Within PBE, chalcopyrite MgSiAs2 in I-42d (remark: doubtful) is found to have a static dielectric constant of 12.5.